Task: estimate the rev-vdW-DF2 result for the ZnBr/Mo(110) adsorption system.
Answer: smallest bond length between Zn of the adsorbate and Mo of the surface 2.61 Å, smallest bond length between Br of the adsorbate and Mo of the surface 2.66 Å and Zn–Br bond length in the adsorbate 2.54 Å